According to rev-vdW-DF2, a neutral cadmium-site vacancy in Mg₂CdSn₃O₆ in Cm (pure-element reservoirs, 48-atom supercell) (remark: doubtful: it includes the strain energy of another functional's geometry) has a defect formation energy of 4.19 eV.